Computed values

| Formula | Space group | System | Functional | Remark | Result |
|---|---|---|---|---|---|
| amorphous indium-gallium oxide (3:1 In:Ga) | - | O atom (bonded to 2 In and 1 Ga; 3.98 Å from the defect) at an O vacancy holding one H (charge +1; as H on metal; the missing O was bonded to 1 In and 2 Ga; nearest metals Ga at 2.1 Å, In at 2.3 Å, Ga at 2.7 Å, Ga at 3.3 Å and In at 3.5 Å) | DFT-r2SCAN | not checked against measurements; a learned potential made the glass; without the cell's charged background, about 0.2 eV higher per unit of positive charge; with the core hole its sign may differ | initial-state O 1s binding-energy shift (relative to its element's mean in the defect-free film) -0.34 eV; initial-state O 1s binding-energy shift (relative to the same atom without the defect) -0.03 eV |
| the aqueous cleavage of the Si-O bond of Si(OH)F2-OSiH3 (a cluster model of SiO2) by HF with acetic acid | - | 3 further explicit waters, etchant at 1 mol/L, its parts already together, associative path | LC-ωPBE-D3(BJ)/SMD//B3LYP-D4 | this method missed its lab check | Gibbs energy of the reactant complex relative to the separated reactants (25 °C) 15.2 kJ/mol; Gibbs energy of the first transition state relative to the separated reactants (Si-F forms, 25 °C) 38.2 kJ/mol; Gibbs energy of the first intermediate relative to the separated reactants (adduct, 25 °C) 5.6 kJ/mol; Gibbs energy of the second transition state relative to the separated reactants (H transfer, 25 °C) 28.8 kJ/mol; Gibbs energy of the second intermediate relative to the separated reactants (adduct, 25 °C) 28.5 kJ/mol; Gibbs energy of the product complex relative to the separated reactants (25 °C) 26.6 kJ/mol |
| CHCHCHCH adsorbed on the Ru(0001) surface | - | - | r2SCAN+rVV10//rev-vdW-DF2 | the same calculation in rev-vdW-DF2 missed its lab check | formation energy (against CH4(g) and H2(g)) 3.04 eV |
| hydrogen-passivated silicon (001) 2×1 surface at −1.5% strain parallel to the surface | - | reaction GeH4(g) + H* → GeH3* + H2(g) (exchange with a surface group; the molecule's Ge atom gives one of its own H atoms to the leaving group, and takes the surface's) at a surface Si atom, 2.29 nm² surface cell | transition-state theory on RPBE//r2SCAN+rVV10 | not checked against measurements; a lower path may exist | log10 of the rate of crossing the barrier in s⁻¹ (from the gas at 1 Torr, per free site, 400 °C) -11.3; log10 of the rate of crossing the barrier in s⁻¹ (from the gas at 1 Torr, per free site, 600 °C) -7.5; log10 of the rate of crossing the barrier in s⁻¹ (from the gas at 1 Torr, per free site, 800 °C) -5.1; log10 of the rate of crossing the barrier in s⁻¹ (from the gas at 1 Torr, per free site, 1000 °C) -3.4 |
| amorphous In-Ga-Zn oxide (In:Ga:Zn = 3:1:1) | - | O atom (bonded to 1 In, 1 Ga and 1 Zn; 2.51 Å from the defect) at interstitial H (charge -1; as H on metal; nearest metals In at 1.8 Å, Ga at 1.9 Å, In at 2.8 Å, In at 3.0 Å and In at 3.2 Å) | DFT-r2SCAN | such values missed their lab check; a learned potential made the glass; usually not the lowest form at this charge | quadrupole coupling C_Q of ¹⁷O 4.60 MHz; field-gradient asymmetry η 0.75 |
| amorphous InGaZnO$_{4}$ (a-InGaZnO$_{4}$) | - | O atom (bonded to 1 In, 1 Ga and 1 Zn; 3.06 Å from the defect) at interstitial H (charge +1; as a hydroxyl; nearest metals Zn at 2.3 Å, Zn at 2.3 Å, Zn at 2.6 Å, Zn at 2.6 Å and In at 2.8 Å) | HSE06 on r2SCAN geometries | such values missed their lab check; a learned potential made the glass | quadrupole coupling C_Q of ¹⁷O 4.02 MHz |
| non-crystalline Zn$_{2}$SiO$_{4}$ | - | reaction Zn-O + H2O → Zn-OH + H-O of one molecule with one Zn-O bond, at one 2.09 Å bond picked for a low product, with the attacked Zn bonded to 4 O, and the leaving O to 1 Si and 2 Zn at angles of 97° and 137° to the bond, in the product | r2SCAN+rVV10 | a learned potential made the glass; other bonds change too | Bader charge of the attacked Zn 1.34 e; Bader charge of the leaving O -1.45 e; Bader charge of the molecule's O -1.26 e; Bader charge of the transferred H 0.66 e |
| amorphous mixed oxide of indium, gallium and zinc in the atomic proportions 2:3:1 | - | Zn atom (bonded to 4 O; 3.95 Å from the defect) at an O vacancy holding one H (charge +1; as H on metal; the missing O was bonded to 2 In and 1 Ga; nearest metals Ga at 1.7 Å, In at 2.1 Å, In at 3.3 Å, In at 3.5 Å and Ga at 3.6 Å) | DFT-r2SCAN | such values missed their lab check; a learned potential made the glass | quadrupole coupling C_Q of ⁶⁷Zn -20.8 MHz; field-gradient asymmetry η 0.81 |
| c-CeO$_{2}$(100) (fluorite, Fm-3m, free-standing slab, 2 cation layers) | - | no adsorbates | r2SCAN+rVV10 | not checked against measurements; it may have no barrier to the lower form; only metastable | mean cation Bader charge in cation layer 1 (counted from the face with the higher vacuum level) 2.31 e; mean cation Bader charge in cation layer 2 (counted from the face with the higher vacuum level) 2.30 e |
| monoclinic zirconium dioxide | - | F interstitial neighboring a Ge substitutional on Zr ($\mathrm{F_{i}}$–$\mathrm{Ge_{Zr}}$), lowest formation energy configuration for each q | DFT-HSE06 | not checked against measurements | relaxation volume (charge -1, Fermi level at the valence band top) -2.9 Å³; relaxation volume (charge -1, Fermi level at the conduction band bottom) -2.3 Å³; slope of the formation energy with tensile biaxial strain in the (001) plane (charge -1, Fermi level at the valence band top) 132 meV/%; slope of the formation energy with tensile strain under uniaxial stress along [100] (charge -1, Fermi level at the valence band top) 102 meV/% |
| gas-phase dissociative electron attachment e⁻ + SiCl3(OPh) → SiCl2(OPh)⁻ + Cl | - | - | ωB97M-V//ωB97X-D3(BJ) | not checked against measurements | thermochemical threshold energy at 0 K 1.98 eV |
| gas-phase dissociation GeMe(OMe)2⁻ → GeMe(OMe)⁻ + OCH3 | - | - | ωB97M-V//ωB97X-D3(BJ) | not checked against measurements | dissociation energy at 0 K 3.75 eV |
| bare Cu(111) | - | bis(cyclopentadienyl)cobalt adsorbed on a full inhibitor layer of butanethiol (bound by BuSH → C4H9S* + ½ H2; 6.1 per nm²), 1.48 nm² cell | r2SCAN+rVV10 | not checked against measurements | molecular adsorption energy (negative if bound) -0.33 eV |
| formation of the Co(CO)$_{4}$⁺/SiCl$_{3}$⁻ ion pair in electron collisions with free Co(SiCl$_{3}$)(CO)$_{4}$ molecules | - | - | ωB97M-V//ωB97X-D3(BJ) | not checked against measurements; far from the other functionals; the double hybrid and the other functionals disagree; a ground state's spin is unsure | thermochemical threshold energy at 0 K 6.54 eV |
| cubic rocksalt (B1) Al$_{0.67}$Sc$_{0.33}$N doped with silicon on 12.5% of the cation sites, charge-balanced by vacancies on 4.17% of the cation sites | - | fully relaxed Al$_{24}$Sc$_{16}$Si$_{6}$N$_{48}$ supercell, one special quasi-random structure | r2SCAN+rVV10 | - | mean Bader charge of Al 2.52 e; mean Bader charge of Sc 1.90 e; mean Bader charge of Si 3.07 e; mean Bader charge of N -2.28 e |
| [Pb(C$_{4}$H$_{4}$O$_{6}$)(H$_{2}$O)](aq) | - | distorted seesaw, singlet, ligand bound by 1 alcohol OH and 2 carboxyl O, protonated at alcohol O and coordinated alcohol O; ligand, in any protonation state: L-tartrate | B3LYP-D4/C-PCM with no outer waters | - | highest harmonic wavenumber 3824 cm-1 |
| amorphous In-Ga-Zn oxide (In:Ga:Zn = 2:1:1) | - | O atom (bonded to 2 In and 1 Zn; 2.65 Å from the defect) at an O vacancy holding one H (charge -1; as H on metal; the missing O was bonded to 2 In and 1 Ga; nearest metals In at 1.9 Å, Ga at 2.1 Å, In at 2.3 Å, Zn at 2.7 Å and Zn at 3.2 Å) | DFT-r2SCAN | not checked against measurements; a learned potential made the glass; it may ionize in a larger cell; metals trap two of the electrons, and in HSE06 such forms are almost never as stable as charge +1; without the cell's charged background, about 0.2 eV higher per unit of positive charge; with the core hole its sign may differ | initial-state O 1s binding-energy shift (relative to its element's mean in the defect-free film) -0.39 eV; initial-state O 1s binding-energy shift (relative to the same atom without the defect) -0.23 eV |
| reaction Rh(hfac)(CO)2(g) + 5/4 O2(g) → Rh(s) + CF3CHO(g) + 3/2 CF2O(g) + 1/2 CO2(g) + 3 CO(g) | - | hfac: hexafluoroacetylacetonate | ωB97M(2) with measured sublimation enthalpies | the same calculation in ωB97M-V missed its lab check | reaction enthalpy at 298 K -3.27 eV |
| the aqueous equilibrium [Ga(H2O)6]³⁺ + C3H6NO2⁻ ⇌ [Ga(C3H7NO2)(OH)(H2O)4]²⁺ + H2O | - | ligand, in any protonation state: β-alaninate | ωB97M-V/C-PCM//B3LYP-D4 with no outer waters | the same calculation in ωB97M-V/SMD missed its lab check | log10 of the binding constant at 25 °C 35.2 |
| methylated amorphous SiO$_{2}$ with 2.8 × 10¹⁴ Si-CH$_{3}$/cm² and 1.4 × 10¹⁴ OH/cm² (SiOCH model) | - | reaction nPrCOOH → C4H7O2* + H* (by O-H scission, opening one of the surface's Si-O bonds; nPrCOOH = butanoic acid), supercell area 1.45 nm², p$_{gas}$ = 10 Pa | transition-state theory on ωB97M-V//r2SCAN+rVV10 | r2SCAN+rVV10 missed its lab check on sticking probabilities; one patch of a glass that a learned potential made; the product can fall back, so it assumes a further step that takes 1 s; the slab may have a lower form; with estimated vibrations | log10 of the net rate per site in s⁻¹, ignoring competing reactions (150 °C) -13.6; log10 of the net rate per site in s⁻¹, ignoring competing reactions (250 °C) -13.8; log10 of the net rate per site in s⁻¹, ignoring competing reactions (350 °C) -13.9; log10 of the net rate per site in s⁻¹, ignoring competing reactions (450 °C) -14.0 |
| gas-phase reaction CH3C(O)CHO → CH3CO + HCO | - | - | PBE0-D3(BJ) | not checked against measurements | reaction enthalpy at 298 K 296.7 kJ/mol; reaction entropy at 298 K and 1 bar 179 J/(mol K) |
| clean In$_{2}$O$_{3}$(111) surface of the bixbyite phase | - | reaction In* + Hacac(g) → In(acac)* + H* (on O) at a top In atom (originally bonded to 5 O), 1.78 nm² surface cell | r2SCAN+rVV10 | not checked against measurements; a state may be metastable | reaction energy of the ligand's uptake -2.26 eV |
| amorphous Al2O3 with 7.2 OH per nm² | - | reaction [C2H5S]* + Mo(CO)6 → [C2H5S]Mo(CO)5* + CO at a full inhibitor layer of ethanethiol (bound by EtSH + OH* → C2H5S* + H2O; 4.5 per nm²), less one molecule per cell,, 1.11 nm² cell, gas at 10 Pa | transition-state theory on optB88-vdW//r2SCAN+rVV10 | not checked against measurements; one patch of a glass that a learned potential made; the slab has a lower form; with estimated vibrations | log10 of the net rate per site in s⁻¹, ignoring competing reactions (150 °C) -6.3; log10 of the net rate per site in s⁻¹, ignoring competing reactions (250 °C) -5.1; log10 of the net rate per site in s⁻¹, ignoring competing reactions (350 °C) -4.2 |
| amorphous HfO2 with 6.7 OH per nm² | - | tetrakis(ethylmethylamido)hafnium adsorbed on a full inhibitor layer of acetylacetone (enol) (bound by Hacac + OH* → C5H7O2* + H2O; 3.3 per nm²), 1.19 nm² cell, gas at 10 Pa | transition-state theory on ωB97M-V//r2SCAN+rVV10 | not checked against measurements; crowded by its periodic images; one patch of a glass that a learned potential made; with estimated vibrations | log10 of the equilibrium fractional coverage by the intact molecule, ignoring reactions (250 °C) -9.1 |
| precursor complex in the gas-phase ligand metathesis of Al(C$_{2}$H$_{5}$)$_{3}$ with SiH$_{2}$Cl$_{2}$ giving Al(C$_{2}$H$_{5}$)$_{2}$Cl and SiH$_{2}$ClCH$_{2}$CH$_{3}$ | - | 2S+1 = 1 | PW6B95-D3(BJ)//ωB97X-D3(BJ) | not checked against measurements | enthalpy at 298 K relative to the separated reactants -28.9 kJ/mol |
| wurtzite GaN | P63mc | interstitial Rh, net spin 2 μB at charge +1 and 1 μB at charge 0 | HISS | such values missed their lab check | vertical photoionization energy (electron release from charge 0) 2.58 eV; vertical emission energy if radiative (hole capture at charge 0) 1.48 eV |
| *(CH$_{3}$)$_{3}$CNH$_{2}$ → *(CH$_{3}$)$_{3}$CNH + *H over Mo(321) | - | - | harmonic transition-state theory on rev-vdW-DF2 | this method missed its lab check on barriers | log10 of the forward rate constant in s⁻¹ (200 °C) 7.5; log10 of the forward rate constant in s⁻¹ (300 °C) 8.5; log10 of the forward rate constant in s⁻¹ (400 °C) 9.3; log10 of the backward rate constant in s⁻¹ (300 °C, per site at unit coverages) -3.5; log10 of the reaction probability per collision from the gas (300 °C) 0.0 |
| monoclinic HZO | Pc | zirconium–oxygen divacancy (VZr–VO), chemically ordered alloy, most stable configuration at every charge state | DFT-HSE06 | not checked against measurements | transition level above valence band (-3/-4) 5.39 eV |
| polar Pca2₁ Hf$_{0.5}$Zr$_{0.5}$O$_{2}$ containing Sc on 6.25% of cation sites together with compensating O-site vacancies on 1.56% of O sites | - | Hf$_{15}$Zr$_{15}$Sc$_{2}$O$_{63}$ SQS (one configuration), (111) film strained biaxially by +2%, collective polarization reversal with role reversal of polar and spacer layers | r2SCAN+rVV10 | - | mean travel of the anions relative to the cations 0.493 Å; effective charge of an anion over its travel -1.95 e |
| Si–O bond cleavage in Si(OH)$_{3}$-OSiH$_{3}$ (SiO$_{2}$ cluster model) by HF$_{2}$⁻ and NH$_{4}$⁺ in aqueous solution | - | 1 M pre-complexed etchant, +3 explicit H2O, associative route | ωB97M-V/SMD//B3LYP-D4 | this method missed its lab check | electronic energy of the reactant complex relative to the separated reactants -58.9 kJ/mol; electronic energy of the first transition state relative to the separated reactants (Si-F forms) -20.9 kJ/mol; electronic energy of the first intermediate relative to the separated reactants (adduct) -44.6 kJ/mol; electronic energy of the second transition state relative to the separated reactants (H transfer) -37.7 kJ/mol; electronic energy of the second intermediate relative to the separated reactants (adduct) -36.4 kJ/mol; electronic energy of the third transition state relative to the separated reactants (Si-O breaks) -35.8 kJ/mol |
| amorphous Ga2O3 | - | O atom (of a hydroxyl; neighbours Ga at 2.01 Å (which has 5 O), Ga at 2.07 Å (5 O); H at 0.974 Å; 0.97 Å from the defect) at interstitial H (charge +1; as a hydroxyl; nearest metals Ga at 2.5 Å, Ga at 2.6 Å, Ga at 2.6 Å, Ga at 3.2 Å and Ga at 3.3 Å), 1 eV broadening, energy scale calibrated to ZnO's measured peak | LAK with a full core hole on r2SCAN geometries | not checked against measurements; a learned potential made the glass | peak cross-section of the O K-edge absorption (1st of 3 peaks) 1.90 Mb; peak cross-section of the O K-edge absorption (2nd of 3 peaks) 0.61 Mb; peak cross-section of the O K-edge absorption (3rd of 3 peaks) 0.51 Mb |
| zincblende Al$_{0.75}$Sc$_{0.25}$N with 12.5% Zr and 4.17% charge-compensating vacancies on the cation sublattice | - | fully relaxed Al$_{28}$Sc$_{12}$Zr$_{6}$N$_{48}$ supercell, one special quasi-random structure | DFT (LDA) | the same calculation in HSE06 missed its lab check | theoretical band gap (counting any defect levels) 1.5 eV |